Computed values

Task: estimate the r2SCAN+rVV10 result for CuCd2InSe4 (Cm, monoclinic) ((010) biaxial strain, ε_∥ = +2%, ε_⊥ = 0).
Answer: E(ε) − E(0) 8.028 meV/atom and mean in-plane stress (negative in compression) 2.348 GPa

Q: What does r2SCAN+D3(BJ) give for CdZn3Se2Te2 (R3m, rhombohedral) (under uniaxial strain of +0.75% in the [11-20] direction)?
A: The E(ε) − E(0) is 0.280 meV/atom and the uniaxial stress (tension positive) is 0.450 GPa.

Q: What does PET-OMat-S (machine-learned potential) give for PtNi5 (P-6m2, hexagonal) ((0001) biaxial strain, ε_∥ = +1.5%, ε_⊥ = 0)?
A: The E(ε) − E(0) is 7.949 meV/atom and the mean in-plane stress (negative in compression) is 6.854 GPa.

Task: estimate the r²SCAN result for ScAlN2 (R-3m, rhombohedral) (strained +6.75% in shear between [1-100] and [11-20]).
Answer: E(ε) − E(0) 24.92 meV/atom and τ_shear 12.03 GPa

Task: estimate the r²SCAN result for HgCd4SeTe4 (R3m, rhombohedral) ((0001)-plane biaxial strain: -0.75%).
Answer: E(ε) − E(0) 0.888 meV/atom and mean in-plane stress (negative in compression) -0.562 GPa

Task: estimate the r2SCAN+D3(BJ) result for MoSTe (R3m, rhombohedral) ((0001)-plane biaxial strain: +1%).
Answer: E(ε) − E(0) 2.539 meV/atom and mean in-plane stress (negative in compression) 2.033 GPa

Q: What does r2SCAN+SOC give for Sn3Pb3S2Se4 (C2, monoclinic) ((010)-plane biaxial strain: -1%)?
A: The E(ε) − E(0) is 1.578 meV/atom and the mean in-plane stress (negative in compression) is -0.938 GPa.

Task: estimate the LDA result for hexagonal InGaO3 (P63/mmc) (-0.75% uniaxial strain along [11-20]).
Answer: E(ε) − E(0) 0.360 meV/atom and uniaxial stress (tension positive) -1.356 GPa

Q: What does r²SCAN give for α-CdP2 (under uniaxial strain of -1.5% in the [010] direction, other dimensions fixed)?
A: The E(ε) − E(0) is 1.493 meV/atom and the uniaxial stress (tension positive) is -1.382 GPa.

Q: What does PBEsol give for SnB2TiS6 (R-3, rhombohedral) ((0001)-plane biaxial strain: +1%)?
A: The E(ε) − E(0) is 1.338 meV/atom and the mean in-plane stress (negative in compression) is 1.105 GPa.

Q: What does MACE-MPA-0 (machine-learned potential) give for Li3Tl2Br5 (C2/m, monoclinic) ((001)-plane biaxial strain: +0.5%)?
A: The E(ε) − E(0) is 0.154 meV/atom and the mean in-plane stress (negative in compression) is 0.168 GPa.

Q: What does AM05 give for ScNbO4 (Cmc2_1, orthorhombic) ((001)-plane biaxial strain: +1.6%)?
A: The E(ε) − E(0) is 5.762 meV/atom and the mean in-plane stress (negative in compression) is 4.446 GPa.

Task: estimate the MACE-MPA-0+D3(BJ) (machine-learned potential) result for 2H-WS2 (under uniaxial strain of -1% in the [1-100] direction).
Answer: E(ε) − E(0) 1.434 meV/atom and uniaxial stress (tension positive) -2.581 GPa

Task: estimate the HSE06 result for α′-Ag3In (Pm-3m, cubic) (strained +3.38% in shear between [001] and [110]) (remark: doubtful).
Answer: E(ε) − E(0) 3.456 meV/atom

Q: What does r2SCAN+D3(BJ) give for β-As2Te3 (R-3m, rhombohedral) ((0001)-plane biaxial strain: +1.6%)?
A: The E(ε) − E(0) is 3.993 meV/atom and the mean in-plane stress (negative in compression) is 1.391 GPa.

Q: What does GFN1-xTB (tight binding) give for 1T-PtS2 ((10-10) biaxial strain, ε_∥ = +3%, ε_⊥ = 0)?
A: The E(ε) − E(0) is -176.8 meV/atom and the mean in-plane stress (negative in compression) is 3.563 GPa.

Task: estimate the LDA result for InAlPAs (Pmm2) (-2.4% biaxial strain in the (010) plane).
Answer: E(ε) − E(0) 12.46 meV/atom and mean in-plane stress (negative in compression) -3.474 GPa

Q: What does MACE-MPA-0 (machine-learned potential) give for Li2CdSnBr6 (R3) (+1.5% biaxial strain in the (10-10) plane, other dimensions held)?
A: The E(ε) − E(0) is 2.070 meV/atom and the mean in-plane stress (negative in compression) is 0.733 GPa.

Task: estimate the PET-MAD-S 1.6 (machine-learned potential) result for K4GaBr5 (I4, tetragonal) ((001)-plane biaxial strain: +2%).
Answer: E(ε) − E(0) 3.117 meV/atom and mean in-plane stress (negative in compression) 0.661 GPa

Q: What does rVV10 give for HfSn2S4Se2 (Cm, monoclinic) ((001)-plane biaxial strain: +2.4%)?
A: The E(ε) − E(0) is 9.960 meV/atom and the mean in-plane stress (negative in compression) is 2.581 GPa.

Task: estimate the Stillinger-Weber (force field) result for Cd3Zn3S2Se4 (P3m1, trigonal) (under uniaxial strain of +1.6% in the [1-100] direction, other dimensions fixed).
Answer: E(ε) − E(0) 2.174 meV/atom and uniaxial stress (tension positive) 1.819 GPa

Task: estimate the optPBE-vdW result for cubic antiperovskite Sr3SnO (under uniaxial strain of -0.8% in the [001] direction).
Answer: E(ε) − E(0) 0.483 meV/atom and uniaxial stress (tension positive) -0.664 GPa

Task: estimate the PET-MAD-S 1.6 (machine-learned potential) result for Al4PAsSb2 (R3m, rhombohedral) (strained +1.2% in shear between [1-100] and [11-20]).
Answer: E(ε) − E(0) 0.317 meV/atom and τ_shear 0.376 GPa

Q: What does r²SCAN give for Sc3Pd2Ni (P4/mmm, tetragonal) (under uniaxial strain of -3% in the [110] direction, other dimensions fixed) (remark: doubtful)?
A: The E(ε) − E(0) is 8.451 meV/atom.